Calculated properties

According to rev-vdW-DF2 on r2SCAN+rVV10 geometries, the reaction Ta-N + NH3 → Ta-NH2 + H-N of one molecule with one Ta-N bond in amorphous Ta3N5 (at one 2.04 Å bond picked as typical, with the attacked Ta bonded to 6 N, and the leaving N to 4 Ta at angles of 99°, 112° and 127° to the bond) (remark: not checked against measurements; a learned potential made the glass; other bonds change too; the search is unsure in glasses with a metal) has an energy of the molecule beside the bond before it reacts (relative to the free gas and the empty glass) of -0.66 eV.

At the DFT (PBEsol) level, adsorbed atomic Si on the (0001) surface of Ru (space group P63/mmc) (unreconstructed, with the A step (close-packed, with a square microfacet), on the vicinal (01-19) surface with terraces 10.5 Å wide on average, between A and B steps in turn, one Si per 8.1 Å of step, with Si in the terrace's middle, in an hcp hollow, bonded to 3 Ru of the terrace) shows a height above the unrelaxed terrace of 1.65 Å and a shortest Si-Ru distance of 2.35 Å.

According to DD-PBE0 on HSE06 geometries, Co on B's site in BN (space group F-43m) (charge 0, spin 1, about Cs symmetry, nucleus: B with 4 N at 1.55 to 1.58 Å, 2.59 Å from the atom with the most spin, mean of 2 alike) has an isotropic ¹¹B hyperfine coupling a of 1.89 MHz, an axial ¹¹B hyperfine coupling b (A∥ = a + 2b) of 1.25 MHz, a quadrupole coupling eQVzz/h of ¹¹B of -0.20 MHz and a net spin on the atom (in its Voronoi cell) of 0.004 electrons.

According to DFT (r2SCAN), germanium at the Σ5 (210)[001] symmetric tilt grain boundary in fcc iridium (most stable interstitial segregation site, A = 0.83 nm² per solute atom) (remark: this method missed its lab check) has a segregation energy from a substitutional site in bulk Ir (negative if bound) of -0.14 eV.

According to hybrid DFT (HSE06), N on O's site next to N on O's site in MgO (space group Fm-3m) (charge -1, spin 1/2, about D2h symmetry, nucleus: O with 6 Mg at 2.07 to 2.11 Å, 3.02 Å from the atom with the most spin, mean of 4 alike) has a principal ¹⁷O hyperfine value (smallest in size) of 0.90 MHz, a principal ¹⁷O hyperfine value (middle in size) of 1.14 MHz, a principal ¹⁷O hyperfine value (largest in size) of 1.21 MHz and a core-polarization part of the isotropic ¹⁷O hyperfine coupling of -0.10 MHz.

According to DFT (r2SCAN), an O atom (bonded to 2 In and 2 Zn; 3.18 Å from the defect) at an O vacancy holding two H (charge +2; as one H on metal and a hydroxyl; the missing O was bonded to 1 In and 2 Zn; nearest metals Zn at 1.9 Å, Zn at 2.0 Å, In at 2.2 Å, Zn at 2.7 Å and Zn at 3.1 Å) in amorphous 5:1:6 indium-gallium-zinc oxide (remark: such values missed their lab check; a learned potential made the glass) has a quadrupole coupling C_Q of ¹⁷O of 1.84 MHz and a field-gradient asymmetry η of 0.74.

According to transition-state theory on RPBE, a lone Ir ad-atom on Al(110) (remark: the same calculation in r2SCAN+rVV10 missed its lab check on barriers; the adatom is metastable, as it's lower once it enters or rearranges the surface; the prefactor is assumed, and may be tenfold off) has a rate per path of hopping in the second easiest direction (25 °C) of 2.7e-17 s⁻¹, a rate per path of hopping in the second easiest direction (100 °C) of 2.7e-11 s⁻¹, a rate per path of hopping in the second easiest direction (250 °C) of 0.00020 s⁻¹ and a rate per path of hopping in the second easiest direction (400 °C) of 1.4 s⁻¹.

At the transition-state theory with Eckart tunneling on r2SCAN-D4//ωB97X-D3(BJ) level, the metathesis reaction TaF5 + SiCl(CH3)3 → TaClF4 + SiF(CH3)3 in the gas phase (remark: not checked against measurements) shows a log10 of the rate constant in cm³ molecule⁻¹ s⁻¹ (100 °C, high-pressure limit) of -19.4, a log10 of the rate constant in cm³ molecule⁻¹ s⁻¹ (200 °C, high-pressure limit) of -18.4, a log10 of the rate constant in cm³ molecule⁻¹ s⁻¹ (300 °C, high-pressure limit) of -17.8 and a log10 of the rate constant in cm³ molecule⁻¹ s⁻¹ (400 °C, high-pressure limit) of -17.3.

At the DFT (r2SCAN) level, a Ga atom (bonded to 5 O; 2.40 Å from the defect) at interstitial H (charge -1; as a hydroxyl; nearest metals Ga at 2.4 Å, In at 2.6 Å, Ga at 2.8 Å, In at 3.0 Å and In at 3.1 Å) in amorphous In-Ga oxide (In:Ga = 2:1) (remark: such values missed their lab check; a learned potential made the glass; metals trap two of the electrons, and in HSE06 such forms are almost never as stable as charge +1) shows a quadrupole coupling C_Q of ⁷¹Ga of -15.1 MHz and a field-gradient asymmetry η of 0.15.

According to DFT (r2SCAN), a free-standing 1.88 nm thick (101) film of Os2Al3 (space group I4/mmm, no. 139) (31 atomic layers, symmetric Al termination, as-cut d12 = 0.59 Å to the subsurface Al layer) (remark: magnetic here, unlike the bulk, perhaps spuriously; functionals differ widely on its moments) has a largest atomic magnetic moment of 0.39 μB, a lowest atomic magnetic moment (negative if opposed to the largest) of 0.00 μB and a net sum of the atomic magnetic moments (per 31-atom cell) of 0.92 μB.

At the hybrid DFT (HSE06) level, interstitial H (charge 0; as H on metal; nearest metals Zn at 1.7 Å, Zn at 1.7 Å, Zn at 2.6 Å, Zn at 2.7 Å and Zn at 3.0 Å) in amorphous phase of InGaZnO4 (270 K/ps quench) (remark: not checked against measurements; a learned potential made the glass) shows an energy relative to the mean of the two neighbouring charge states (positive if this form is never stable, counting only the hydride at -1) of 2.34 eV.

At the RPBE//r2SCAN+rVV10 level, the etch step (*N)2SiF2 + HF(g) + NH3(g) → (*N)SiF3 + *NH + NH3(g) (HF breaking the Si-N back bond, with NH3 as the proton's relay; once the site has reacted with 1 HF; the site also has a dative bond to *NH2) on β-Si3N4(0001) passivated by 6.0 NH2 and 6.0 NH per nm² (A = 1.50 nm² per surface cell) (remark: not checked against measurements; other bonds change too) shows a reaction energy (from the separated reactants to the separated products, at the best site found) of -1.49 eV.

According to r2SCAN on r2SCAN+rVV10 geometries, an F atom (bonded to S, and to Hf of the surface) of intact adsorbed SF6 on bare monoclinic HfO2(001) (coverage 0.95 per nm²) (remark: the surface is metastable, as it has a lower form) has a Bader charge of F (ground state) of -0.70 e, a Bader charge of F (with the core hole, counting its charge) of -0.01 e and an adsorbate's gain of Bader electrons with the core hole (which overstates the charge transfer) of 0.09.

At the DFT (r2SCAN) level, an O atom (neighbours Ga at 1.87 Å (which has 4 O), Zn at 2.03 Å (4 O), In at 2.19 Å (4 O); 2.61 Å from the defect) at interstitial H (charge -1; as H on metal; nearest metals Ga at 1.6 Å, In at 1.9 Å, Ga at 2.9 Å, In at 3.3 Å and Ga at 3.4 Å) in amorphous 2:3:1 indium-gallium-zinc oxide (remark: such values missed their lab check; a learned potential made the glass; usually not the lowest form at this charge; includes a lasting rearrangement of the glass) shows a quadrupole coupling C_Q of ¹⁷O of 6.02 MHz and a field-gradient asymmetry η of 0.21.

At the rev-vdW-DF2 level, the band of the O-H stretch of weakly hydrogen-bonded OH bonded to Si (the higher in wavenumber of 2 such; 2 modes per cell) at the reacting site before the step O-H* + SiMe3(OMe) → O-SiMe2(OMe)* + CH4 on SiO2(101) (α-cristobalite, 4.9 single silanols/nm²) (A_cell = 1.6 nm²) shows a mean length of the stretching bonds of 0.976 Å.

According to r2SCAN+rVV10, tetragonal (P42/nmc) HfO2:Ba with Ba at a cation-site fraction of 6.25% and compensating V_O at an O-site fraction of 3.12% (epitaxial constraint: polar phase (001), biaxial strain -2%, orientation of lowest energy for this phase, 1 SQS, Hf30Ba2O62) (remark: not checked against measurements; the tetragonal cell is distorted, and is tetragonal only on average) has a mean optical permittivity of 4.68.

At the RPBE at r2SCAN's lattice level, the Sc-Be pair (Sc_Al–Be_Al) in wurtzite AlN (space group P63mc, no. 186) (charge +1, C1 symmetry, atom: the defect's Be, with 3 N as neighbours) shows a single-atom (Einstein) wavenumber (stiffest axis, with all other atoms held, 72-site cell, one k-point) of 609 cm-1.

According to optB88-vdW//rev-vdW-DF2, the reaction cyclo[CCHCHCHCH]* → CHCHCHCHC* on Al/Cu-terminated θ-CuAl2(101) (remark: not checked against measurements) has a reaction energy (each species adsorbed separately) of 0.58 eV.

At the HISS level, a regular Si-Si bond near the interface of SiO2 on Si0.5Ge0.5(001) strained to Si (1.6 Å into the Si0.5Ge0.5 from interface 1, total charge 0, reaction: Si-Si + HCl → Si-Cl + H-Si) (remark: one path at one site in one model; more than one step, with one saddle converged; not checked against measurements) shows an energy of the transition state relative to the neutral site alone and HCl in the gas of 2.28 eV.

At the HSE06-D3(BJ)//r2SCAN+rVV10 level, the reaction Sc* + 3 F* + 2 C2H6(g) → Sc vacancy + ScF(C2H5)2(g) + 2 HF(g) at a top Sc atom (originally bonded to 5 F) on fivefold-coordinated site on ScF3(100) (A = 1.62 nm² per surface cell) (remark: r2SCAN+rVV10 missed its lab check on which materials etch; includes a rearrangement of the surface; the vacancy's form may be peculiar to r2SCAN+rVV10) shows an overall reaction energy per atom removed of 10.93 eV.

At the DFT (r2SCAN) level, substitutional N on the O site in hexagonal La2O3 (total spin moment of 0 μB in the +7 charge state and 1 μB in the +6 charge state, with a metastable structure in the +6 charge state) (remark: it has rearranged away from the named sites; one charge is never the lowest (negative U); an unsure charge correction; the carrier changes its orbital on the way; the host also self-traps holes; such barriers missed their lab check, and real ones can be far lower) shows a classical capture barrier from the configuration-coordinate curves (hole capture at charge +6) of 1.13 eV and a Marcus capture barrier (hole capture at charge +6) of 0.90 eV.

At the rev-vdW-DF2 level, an ordered monolayer of the sulfonic acid C12H26O3S (R-SO3H → RSO3* + ½ H2, R = dodecyl) on bare Ta(110) substrate (areal density 5.21 nm⁻², 2-molecule supercell) (remark: this kind of calculation missed its lab check; such tilts were far too large) shows a mean tilt of the tails from the surface normal of 25.5 degrees.

At the HSE06 on r2SCAN geometries level, InN (hexagonal, P63mc) with 6.25% Te occupancy on the N site (2.0×10²¹ cm⁻³) (periodically repeated neutral dopants, lattice constants fixed at the undoped r2SCAN values, no SOC) (remark: not checked against measurements) shows a band velocity relative to the undoped band's (corrected for the array's band folding, at the Fermi surface) of 1, a spectral weight kept by the unfolded band (at the Fermi surface) of 78 %, a share of the band on Te (at the Fermi surface) of 1.4 % and a share of the band on the replaced atom before doping (at the Fermi surface) of 3.8 %.

At the CCSD(T)//ωB97X-D3(BJ) level, the gas-phase formation of HfI4 and HF from HfFI3 and HI by protonolysis (remark: the same calculation in ωB97M-V missed its lab check on transition metals' reaction enthalpies) shows a reaction enthalpy at 298 K of 27.7 kJ/mol.

According to HSE06 ΔSCF on r2SCAN+rVV10 geometries, a surface Ga atom (bonded to 3 N, and to Pt of the adsorbate; level with the adsorbate-free surface's top heavy atom) beside reacted Pt(MeCp)Me3 (split into C8H13Pt (on Ga and N) and CH3 (on Ga)) on pristine GaN (10-10) facet (surface coverage 1.01 nm⁻²) (remark: its lab check passed, but had no case like this; other products may be lower) has a core-level Ga 2p3/2 binding-energy shift (relative to the substrate's own line) of 0.02 eV.

At the LC-ωPBE-D3(BJ)/SMD//B3LYP-D4 level, the aqueous cleavage of the Si-Si bond of SiF3-SiH(SiH3)2 (a cluster model of silicon) by OH⁻ (3 further explicit waters, etchant at 1 mol/L, associative path) (remark: this method missed its lab check; no saddle was found, so a constrained structure stands in for it) shows a Gibbs energy of the first transition state relative to the separated reactants (Si-O forms and H transfer, 25 °C) of 35.6 kJ/mol.

According to DFT (r2SCAN), substitutional Bi solute at the (221)[1-10] Σ9 symmetric tilt grain boundary of fcc Cu (uniaxial tensile strain along the GB normal at 0 K with fixed transverse dimensions, one bismuth atom per 0.39 nm² of GB, bicrystal of 80 sites, 5.1 Å wide at its narrowest, 12 Å between GBs) (remark: not checked against measurements; less sure, as a step didn't converge; the boundary with Bi gave way in part first, so it may depend much on the loading steps) has a change in the ideal tensile strength from the clean boundary's of -34.6 %.

At the HSE06 on r2SCAN+rVV10 geometries level, La/W co-substituted Pca2₁ Hf0.5Zr0.5O2 (La on 6.25% of cation sites, W on 3.12% of cation sites) (zero stress, single Zr15Hf14La2WO64 SQS cell, homogeneous polarization switching with polar and spacer layers interchanged) shows a computed band gap (at the transition state) of 4.21 eV.

At the CCSD(T)//ωB97X-D3(BJ) level, the gas-phase dissociative ionization e⁻ + MgCp(NHMe) → Mg(NHMe) + Cp⁺ + 2 e⁻ (remark: not checked against measurements) shows a thermochemical threshold energy at 0 K of 12.04 eV.

At the ωB97M-V//ωB97X-D3(BJ) level, the metathesis reaction GeH2Cl2 + BH3 → GeH3Cl + BH2Cl in the gas phase (remark: not checked against measurements) shows a reaction enthalpy at 298 K of -29.5 kJ/mol, a Gibbs energy of reaction at 100 °C and 1 bar of -33.1 kJ/mol, a Gibbs energy of reaction at 200 °C and 1 bar of -33.9 kJ/mol, a Gibbs energy of reaction at 300 °C and 1 bar of -34.7 kJ/mol and a Gibbs energy of reaction at 400 °C and 1 bar of -35.4 kJ/mol.

According to r2SCAN on r2SCAN+rVV10 geometries, the reaction La-O + NH3 → La-NH2 + H-O of one molecule with one La-O bond in amorphous La2Hf2O7 (mean over 3 typical bonds) (remark: the same calculation in r2SCAN+rVV10 missed its lab check on reaction energies; a learned potential made the glass; the search is unsure in glasses with a metal; at some sites the attacked bond doesn't fully break; at some sites it includes a lasting rearrangement of the glass; at some sites the energy may include a settling of the glass) has a reaction energy (from the free gas and the empty glass, negative if favourable) of 1.44 eV.

At the DFT (PBEsol) level, CoFe (space group Pm-3m, no. 221) (under uniaxial tension along [111], all other stress components relaxed) shows a true tensile stress (at 15% tensile strain) of 27.4 GPa and a true tensile stress (at 17.5% tensile strain) of 28.9 GPa.